Calculated properties

* melt-quenched amorphous 75SiO2-25BaO (mol%): r2SCAN (remark: a learned potential made the glass) static dielectric constant 7.07
* amorphous Al62B20Si18 oxynitride with 46% N: r2SCAN (remark: a learned potential made the glass) static dielectric constant 8.67
* melt-quenched amorphous 65.3Al2O3-21.5TiO2-13.2ZrO2 (mol%): r2SCAN (remark: a learned potential made the glass) static dielectric constant 10.4
* melt-quenched amorphous 89SiO2-11GeO2 (mol%): r2SCAN (remark: a learned potential made the glass) static dielectric constant 4.03
* melt-quenched amorphous Hf0.52La0.3Al0.18O1.302N0.305: r2SCAN (remark: a learned potential made the glass) static dielectric constant 20.9
* melt-quenched amorphous 88.3SiO2-11.7Al2O3 (mol%): r2SCAN (remark: a learned potential made the glass) static dielectric constant 4.27
* amorphous Zr57Sc35Sr8 oxide: r2SCAN (remark: a learned potential made the glass) static dielectric constant 21.6
* melt-quenched amorphous 64Al2O3-36Y2O3 (mol%): r2SCAN (remark: a learned potential made the glass) static dielectric constant 12.9
* amorphous B67Al33 oxynitride with 23% N: r2SCAN (remark: a learned potential made the glass) static dielectric constant 5.73
* melt-quenched amorphous 58.7Y2O3-41.3ZrO2 (mol%): r2SCAN (remark: a learned potential made the glass) static dielectric constant 20.8
* melt-quenched amorphous 39.9In2O3-35GeO2-25.2SnO2 (mol%): r2SCAN (remark: a learned potential made the glass) static dielectric constant 13.1
* melt-quenched amorphous Hf0.77Al0.12La0.11O1.279N0.404: r2SCAN (remark: a learned potential made the glass) static dielectric constant 20.6
* melt-quenched amorphous 62.9SnO2-14.3Ga2O3-22.9ZnO (mol%): r2SCAN (remark: a learned potential made the glass) static dielectric constant 13.9
* melt-quenched amorphous 63.9Ta2O5-21.3HfO2-14.8TiO2 (mol%): r2SCAN (remark: a learned potential made the glass) static dielectric constant 17.6
* amorphous Al53Ba47 oxide: r2SCAN (remark: a learned potential made the glass) static dielectric constant 12.0
* melt-quenched amorphous Si0.73Al0.27O0.493N0.915: r2SCAN (remark: a learned potential made the glass) static dielectric constant 7.64